Calculated properties

At the r2SCAN meta-GGA level, vacancy-mediated Be diffusion in gold (Au) (No. 225) (replacing gold, with a gold-site vacancy as its partner) (remark: this method missed its lab check on differences between solutes) shows a diffusion activation energy at the equilibrium vacancy concentration of 0.45 eV and an activation energy of diffusion at a fixed vacancy concentration of 0.02 eV. According to r2SCAN+rVV10//rev-vdW-DF2, SiH$_3$ adsorbed on Si-terminated CoSi$_2$(111) with 2.7 Cp groups per nm² adsorbed beforehand (surface cell area 1.49 nm²) (remark: the same calculation in rev-vdW-DF2 missed its lab check on clean surfaces; the search may have missed a lower arrangement of the layer; the clean surface's cell may differ in width) has an adsorption energy difference from the bare surface (positive if weaker) of 0.51 eV. At the r2SCAN with half a core hole level, an O atom (neighbours Ga at 1.88 Å (which has 5 O), Ga at 2.04 Å (5 O), In at 2.15 Å (6 O); 2.49 Å from the defect) at an O vacancy (charge 0; the missing O was bonded to 1 In and 2 Ga; nearest metals Ga at 2.0 Å, In at 2.1 Å, Ga at 2.3 Å, In at 2.4 Å and In at 3.2 Å) in a-In-Ga-O (cation ratio In:Ga = 2:1) (remark: such values missed their lab check; a learned potential made the glass) shows a change in oxygen K-edge X-ray absorption onset energy from that of the same atom without the defect of -0.39 eV and an O K-edge XAS centroid shift vs. the same atom in the defect-free structure of -0.31 eV. According to r2SCAN+rVV10, the reaction O(surface) + Cl2(g) → 2 Cl(surface) + 1/2 O2(g) on initially bare hexagonal La$_2$O$_3$(0001) surface with 2 Cl in place of each of 5.8 O per nm² (1.20 nm² surface cell) (remark: not checked against measurements; a rebuilt layer, which a real surface needn't reach) has an average reaction energy from zero to this coverage of -2.34 eV. At the r2SCAN+rVV10 level, the ligand transfer O* + CCl4 → O-CCl3* + Cl*, which hands Cl to a top W atom (originally bonded to 5 O) on m-WO$_3$(001), clean surface (1.08 nm² surface cell) shows a d(Cl–W) of the new bond in the product of 2.39 angstrom and a d(C–O) of the new bond in the product of 1.34 angstrom. At the HSE06 on r2SCAN geometries level, an H atom (neighbours Ga at 1.58 Å (which has 3 O); nearest O at 2.70 and 2.71 Å) at an O vacancy holding one H (charge 0; as H on metal; the missing O was bonded to 2 Ga and 1 Zn; nearest metals Ga at 1.7 Å, Ga at 2.0 Å, Zn at 2.1 Å, Zn at 2.5 Å and Zn at 3.4 Å) in a-Ga-Zn-O (cation ratio Ga:Zn = 1:2) (remark: not checked against measurements; a learned potential made the glass; this form is never the stable one in HSE06) shows a ¹H isotropic hyperfine coupling constant of 72.6 MHz, a ¹H hyperfine interaction along the principal axis of weakest coupling of 65.0 MHz, a principal hyperfine parameter A$_{ii}$ of ¹H (second largest in magnitude) of 66.6 MHz and a strongest principal hyperfine coupling to the hydrogen-1 nucleus of 86.3 MHz. At the HSE06 on r2SCAN geometries level, an O atom (bonded to 1 In and 2 Ga; 3.02 Å from the defect) at an O vacancy with one H 2.9 Å away (charge -1; as H on metal; the missing O was bonded to 2 In, 1 Ga and 1 Zn; the metals nearest to the vacant site are In at 1.4 Å, Ga at 1.7 Å, In at 2.5 Å, Zn at 2.5 Å and In at 3.6 Å) in amorphous In-Ga-Zn-O (In:Ga:Zn = 3:1:1) (remark: such values missed their lab check; a learned potential made the glass; metals trap two of the electrons, and in HSE06 such forms are almost never as stable as charge +1) shows a NQCC C_Q for ¹⁷O of 5.21 MHz. According to rev-vdW-DF2, the reaction Ru(Me-amd)2(CO)2* → Ru(Me-amd)(CO)2* + Me-amd* on Al-terminated RuAl(100) precovered with 13.6 H per nm² (1.61 nm² cell, Me-amd: N,N'-dimethylacetamidinate) (remark: this method missed its lab check on clean surfaces' barriers; the barrier may be far too high, as the path may not begin at the reactant's lowest pose; any barrier to entering the layer is left out; DFT didn't follow the whole path) has a transition-state energy referenced to the vapor-phase reactant of -2.35 eV. According to PBE0-D3(BJ)/SMD//B3LYP-D4, Si-N bond breaking in silicon nitride (modeled by the cluster Si(OH)3-NHSi(OH)3) by an aqueous etchant of HF plus HCl (3 extra explicit H2O, [preassociated etchant] = 1 M, associative mechanism) (remark: this method missed its lab check; ωB97M-V's Si-N barriers are far below those from measured etch rates) has an overall free-energy barrier ΔG‡ (25 °C, largest climb from the reactants or any earlier minimum) of 16.6 kJ/mol and a base-10 logarithm of the per-bond Eyring rate in s⁻¹ at 25 °C and a pre-associated etchant concentration of 1 mol L⁻¹ of 9.9. According to r2SCAN+rVV10, a free-standing (112) slab of tetragonal (P42/nmc) Hf$_{0.5}$Zr$_{0.5}$O$_2$ with 8 cation layers (orientation referred to a 3.6 Å × 3.6 Å × 5.2 Å cell, cation planes alternately Hf and Zr, 1 surface O per 37 Å² on each face replaced with 2 Cl apiece) (remark: not checked against measurements; it may have no barrier to the lower form; only metastable) has an effective co-ordination number of cation layer 1, counting inwards from the face whose vacuum level is higher of 5.8, an effective co-ordination number of cation layer 2, counting inwards from the face whose vacuum level is higher of 6.0, an effective co-ordination number of cation layer 3, counting inwards from the face whose vacuum level is higher of 6.5, an effective co-ordination number of cation layer 4, counting inwards from the face whose vacuum level is higher of 6.4, an effective co-ordination number of cation layer 5, counting inwards from the face whose vacuum level is higher of 6.4 and an effective co-ordination number of cation layer 6, counting inwards from the face whose vacuum level is higher of 6.6. According to r2SCAN+rVV10, antipolar orthorhombic Hf$_{0.5}$Zr$_{0.5}$O$_2$ (Pbca) with 3.12% of the cations replaced by Al and 1.56% of the anions by H (fully relaxed, single Zr$_{16}$Hf$_{15}$AlO$_{63}$H SQS) has a H effective coordination number of 3.0, an average bond length of H of 2.118 angstrom, an O effective coordination number of 3.4 and an average bond length of O of 2.131 angstrom. At the HSE06 hybrid DFT level, an O vacancy holding one H (charge 0; as H on metal; the missing O was bonded to 3 Ga; nearest metals Ga at 2.2 Å, Ga at 2.3 Å, Ga at 2.4 Å, Ga at 2.7 Å and Zn at 3.0 Å) in a-Ga-Zn-O (cation ratio Ga:Zn = 2:1) (remark: not checked against measurements; a learned potential made the glass) shows an excess energy over the mean of the next higher and next lower charge states (positive means never the ground state) of 1.40 eV. At the ωB97M-V/C-PCM//B3LYP-D4 level, cleavage of Hf–O in Hf(OH)$_3$–OZr(OH)$_3$ by HF and H$_3$O⁺ (aq.), doped or mixed HfO$_2$ cluster model (3 additional explicit water molecules, 1 M preassociated etchant, incoming ligand binds to the metal first) (remark: this method missed its lab check; the metal has fewer neighbors than in many solids, so may react far more easily than its film; the metal may hold too few waters; ωB97M-V's barriers on metals are below measured ones; forms with a further bridge, which can be much lower, were left out) shows an overall free-energy barrier ΔG‡ (25 °C, largest climb from the reactants or any earlier minimum) of 56.5 kJ/mol and a base-10 logarithm of the per-bond Eyring rate in s⁻¹ at 25 °C and a pre-associated etchant concentration of 1 mol L⁻¹ of 2.9. At the PBEsol ΔSCF on r2SCAN+rVV10 geometries level, a Cl atom (bonded to 3 W of the surface; one of 3 alike) of reacted WOCl4 (split into ClOW (on W) and 3 × Cl (on W)) on bare W(110) slab (surface concentration Γ = 0.88 nm⁻²) (remark: not checked against measurements; other products may be lower) shows a ΔBE(Cl 2p3/2) vs. Cl bonded to W in WOCl$_4$(g) (adsorbate-free surface work function Φ added) of -1.49 eV. At the HSE06 hybrid DFT level, a pair made of substitutional F on the O site and substitutional F on the O site in alpha-quartz germanium dioxide (charge -1, spin 1/2, about C1 symmetry, nucleus: O with 2 Ge at 1.72 to 1.82 Å, 1.82 Å from the atom with the most spin, the lower in isotropic coupling's size of 2 such) (remark: this charge is never the stable one) shows a ¹⁷O HFC principal value A$_{ii}$ (lowest in magnitude) of -75.6 MHz, an intermediate-magnitude principal value of the ¹⁷O hyperfine tensor of -75.7 MHz, a ¹⁷O principal hyperfine coupling constant (largest in magnitude) of -102 MHz and a core contribution to the ¹⁷O Fermi contact term of 5.50 MHz. At the HSE06 hybrid DFT level, a water molecule taken up intact or as two OH groups by an amorphous oxide of indium, gallium and zinc in the atomic ratio 1:4:1 (at a site beside a void where it rests at charge 0 as two hydroxyls, with O bonded to Zn at 2.01 Å, Zn at 2.08 Å, In at 2.17 Å, and O bonded to Ga at 1.98 Å, Ga at 1.98 Å) (remark: a learned potential made the glass; not checked against measurements, and a related check on crystals missed; one site in one model) shows an E(2 OH) − E(intact molecule) of -0.12 eV. At the HSE06 on r2SCAN geometries level, an O atom (bonded to 1 In, 1 Ga and 1 Zn; 1.65 Å from the defect) at interstitial H (charge +1; as a hydroxyl; nearest metals Ga at 2.4 Å, Ga at 2.4 Å, Zn at 2.6 Å, Zn at 2.7 Å and In at 2.8 Å) in amorphous In-Ga-Zn-O (In:Ga:Zn = 1:2:1) (remark: such values missed their lab check; a learned potential made the glass) shows a NQCC C_Q for ¹⁷O of 3.71 MHz. According to HSE06 hybrid DFT, H_i in a-In-Al-O (In:Al = 2:1) (average over sites, Fermi energy at the conduction band bottom, with respect to ½H$_2$) (remark: a learned potential made the glass; not checked against measurements) has a formation energy of the defect in the +1 charge state of -0.61 eV and a formation energy E$_f$ of the -1 charge state (-1 state restricted to the hydride) of 0.97 eV. According to r2SCAN+rVV10, a bilayer of GaSe-type GaInS2 (S-In-Ga-S from the bottom) on GaSe midway between AbbA BccB and AbbA CaaC stacking (bottom-up stacking notation, uppercase anions, strained into a commensurate 1×1 cell) (remark: not checked against measurements) has a total energy relative to the AbbA BccB-stacked bilayer of 13.17 meV per unit cell, an interlayer distance between facing atomic planes of 3.303 angstrom and a Δφ (electrostatic potential in vacuum, above minus below) of 331.4 mV. According to HSE06 hybrid DFT, a pair made of substitutional N on the O site and substitutional N on the O site in cassiterite (tin dioxide) (charge -1, spin 1/2, about Cs symmetry, nucleus: Sn with 1 N at 2.02 Å and 5 O at 2.08 to 2.10 Å, 4.18 Å from the atom with the most spin, mean of 2 alike) has a spin density integrated over the atom's Voronoi cell of 0.000 electrons, a s-projected spin magnetization within the atom's PAW sphere of -0.001 electrons, a local p-channel spin population (PAW-sphere projection) of -0.001 electrons and an integrated d spin density inside the atomic PAW sphere of 0.001 electrons. At the harmonic transition-state theory on optB88-vdW//rev-vdW-DF2 level, the surface reaction CH$_3$NC(CH$_3$)O_ads → CH$_3$C(O)NCH$_2$_ads + H_ads on single-crystal Cu(111) (remark: the same calculation in rev-vdW-DF2 missed its lab check on barriers) shows a decadic logarithm of the forward rate coefficient in s⁻¹ at 200 °C of -1.7, a decadic logarithm of the forward rate coefficient in s⁻¹ at 300 °C of 0.8, a decadic logarithm of the forward rate coefficient in s⁻¹ at 400 °C of 2.5 and a log10 of the backward rate constant in site⁻¹ s⁻¹ at 300 °C and unit coverages of 7.8. According to r2SCAN on HSE06 geometries, a pair made of a vacant N site and substitutional S on the N site in aluminum nitride (AlN) (charge +1, spin 1/2, about C1 symmetry, nucleus: Al with 2 N at 1.87 to 1.88 Å and 1 S at 2.27 Å, with the most spin) (remark: the isotropic part lacks core polarization) has an isotropic hyperfine parameter a for ²⁷Al of 290 MHz and a ²⁷Al dipolar hyperfine coupling b (A$_∥$ = a$_{iso}$ + 2b) of 23.4 MHz. According to CCSD(T)//ωB97X-D3(BJ), the gas-phase protolysis AlH(CH3)2 + CH3C(O)OH → Al(CH3C(O)O)(CH3)2 + H2 has a ΔH$_{rxn}$ at 298 K of -211.3 kJ/mol. According to rev-vdW-DF2, Si$_2$Cl$_6$ decomposition (Si$_2$Cl$_6$* → 2 SiCl$_3$*) on Si-terminated (111) C54-TiSi$_2$ predosed with 3.7 CH$_3$CH(CH$_3$)O per nm² (surface cell area 1.36 nm²) (remark: this method missed its lab check on clean surfaces' barriers; the barrier may be too high, as the path starts above the reactants' lowest state; the surface itself rearranges; the layer rearranges into a higher form than its reference, and a lower one may exist; only an estimate, as no saddle converged; the clean surface's value is doubtful) has a transition-state energy relative to that on the clean surface, both referenced to the gas phase of 0.96 eV. According to HSE06 hybrid DFT, a pair made of a vacant Ga site and substitutional Be on the Ga site in gallium nitride (GaN) (charge -1, spin 3/2, about C1 symmetry, nucleus: Be with 4 N at 1.76 to 1.82 Å, part of the defect, 1.76 Å from the atom with the most spin) has an isotropic ⁹Be HFCC a$_{iso}$ of 1.47 MHz, an axial component b of the beryllium-9 hyperfine tensor (A∥ = A$_{iso}$ + 2b) of -0.39 MHz, a quadrupole interaction constant eQV_zz/h for ⁹Be of -0.14 MHz, a spin density integrated over the atom's Voronoi cell of -0.004 electrons, a s-projected spin magnetization within the atom's PAW sphere of -0.003 electrons and a local p-channel spin population (PAW-sphere projection) of -0.007 electrons. According to HISS, a pair made of a vacant Ga site and substitutional Hf on the Ga site in β-gallium oxide (No. 12) (Ga sites with 4 O ligands, mean bond length 1.84 Å, and 4 O ligands, mean bond length 1.84 Å, net spin moment 1 μB when the charge is -1 and 0 μB when it is -2, metastable geometry at charge -2) (remark: it has rearranged away from the named sites; one charge is never the lowest (negative U); such values missed their lab check) has a vertical emission energy for recombination of a conduction band electron with the defect in charge state -1 of 1.05 eV and a vertical photoionisation energy for electron release from charge state -2 of 3.91 eV. According to r2SCAN+rVV10, the reaction NiCl2(TMEDA)* → NiCl2(TMEDA)(g) (TMEDA = tetramethylethylenediamine) at the added Ni atom (originally bonded to 3 Ni) on Ni(111) carrying one adatom (1.30 nm² surface cell) (remark: not checked against measurements; a state may be metastable) has an energy required for desorption of the etch product of 2.81 eV. At the r2SCAN-D4//ωB97X-D3(BJ) level, the protolysis reaction NbBr5(g) + (CH3)2NNH2(g) → Nb(CH3N(CH3)NH)Br4(g) + HBr(g) (remark: the same calculation in ωB97M-V missed its lab check on activation energies) shows an enthalpy of the singlet transition state relative to the separated reactants at 298 K of -18.2 kJ/mol. At the HSE06 on r2SCAN geometries level, an In atom (with a share of the trapped electrons; neighbours O at 2.20, 2.27, 2.28, 2.29 and 2.41 Å; nearest metal Ga at 2.86 Å; 1.78 Å from the defect) at an O vacancy with one H 2.3 Å away (charge -1; as H on metal; the missing O was bonded to 2 In and 1 Ga; the metals nearest to the vacant site are Ga at 1.4 Å, In at 1.8 Å, In at 2.2 Å, Ga at 3.3 Å and Zn at 3.5 Å) in a-InGaZnO$_4$ obtained at a quenching rate of 3 K ps⁻¹ (remark: such values missed their lab check, which had only other elements; a learned potential made the glass; metals trap two of the electrons, and in HSE06 such forms are almost never as stable as charge +1) shows a ¹¹⁵In quadrupolar coupling constant C_Q of -228 MHz and a quadrupolar asymmetry of 0.85. According to r2SCAN-D4/SMD//B3LYP-D4, Ge–O bond cleavage in Ge(OH)-OGeOH (a cluster model of GeO) by OH⁻ in aqueous solution (3 extra explicit H2O, [etchant] = 1 M, associative pathway) (remark: this method missed its lab check) has a Gibbs free energy of the product complex relative to the separated reactants at 25 °C of -57.2 kJ/mol. At the HISS level, a pair made of the F interstitial and Zn at a substitutional site in silicon (Si) (total magnetic moment 1 μB for q = 0 and 0 μB for q = -1) (remark: from an extrapolated curve; such barriers missed their lab check, and real ones can be far lower) shows a classical thermal barrier for electron capture from the 1D configuration-coordinate model, starting charge state 0 of 0.31 eV and a classical hole capture barrier at charge -1 from the configuration coordinate diagram of 0.34 eV. According to BEEF-vdW on rescaled rev-vdW-DF2 geometries, N diffusion away from the bulk at the Sc-terminated ScSi(010) surface (c < a < b axes, N loading 10.3 atoms/nm² (6 per cell), one atom—the most weakly bound—moving from its preferred site 2.15–4.3 Å deep to its preferred site ≤ 2.15 Å deep, rest of the layer on the surface) (remark: not checked against measurements; a host atom moved far off its site) has an overall ΔE‡ (no ZPE correction) of 1.21 eV.